An ordered alloy formed by replacing 1 out of every 16 Cu atoms with Be in copper [Fm3̄m] (neutral Im-3m Cu₁₅Be cell, [110] uniaxial tensile loading, all other stresses relaxed to zero) was studied in RPBE (remark: not checked against measurements; earlier instabilities weren't tested), where its tensile σ_ideal (first true-stress peak) equals 3.84 GPa, its nominal tensile strain at the stress maximum equals 6.2 % and its relative change in theoretical tensile strength σth vs. the pure host equals -13.4 %. rhombohedral diantimony tritelluride [R3̄m] (tetradymite structure, uniaxial tension along [21̄1̄0], other stresses relaxed) was studied in r2SCAN+rVV10 (remark: this method missed its lab check; in r2SCAN+rVV10 an instability sets in before the peak), where its tensile σ_ideal (first true-stress peak) equals 7.58 GPa and its normalised ideal strength σid/E equals 0.133. cubic diindium trioxide [Ia3̄] (C-type structure, uniaxial tensile stress along [111]) was studied in DFT-PBEsol (remark: the same calculation in r2SCAN missed its lab check; earlier instabilities weren't tested), where its tensile σ_ideal (first true-stress peak) equals 13.9 GPa. An ordered alloy formed by replacing 1 out of every 16 Ru atoms with Mo in elemental ruthenium [P6₃/mmc] (P6̄m2 Ru₁₅Mo cell, zero net charge, [0001] tensile loading, transverse and shear stresses relaxed) was studied in DFT-r2SCAN (remark: not checked against measurements; earlier instabilities weren't tested; the pure host has one before its peak), where its tensile σ_ideal (first true-stress peak) equals 44.3 GPa, its nominal tensile strain at the stress maximum equals 11 % and its relative change in theoretical tensile strength σth vs. the pure host equals -2.6 %. An ordered alloy with Si on 1 of 16 W sites in W [Im-3m] (neutral W15Si cell of symmetry Pm-3m, in tension along [100], other stresses relaxed) was studied in DFT-PBEsol (remark: not checked against measurements; earlier instabilities weren't tested), where its tensile σ_ideal (first true-stress peak) equals 24.6 GPa, its nominal tensile strain at the stress maximum equals 12.5 % and its relative change in theoretical tensile strength σth vs. the pure host equals -17.6 %. Within RPBE, rhombohedral platinum cobaltate [R3̄m] (delafossite structure, uniaxial tension along [101̄0], all other stress components relaxed) (remark: the same calculation in r2SCAN missed its lab check) is found to have a tensile σ_ideal (first true-stress peak) of 25.3 GPa. Within DFT-r2SCAN, cubic niobium(III) nitride [Fm3̄m] (under [210] uniaxial tensile stress) (remark: this method missed its lab check; in r2SCAN the structure is unstable, or nearly so, even before it's strained; earlier instabilities weren't tested) is found to have a tensile σ_ideal (first true-stress peak) of 14.4 GPa and a normalised ideal strength σid/E of 0.049.